DFT results

We ran HSE on Ag₂Ca₃ in Immm and found that its density of electronic states g(E) within roughly 0.2 eV on either side of the Fermi level is 0.579 states/eV per atom.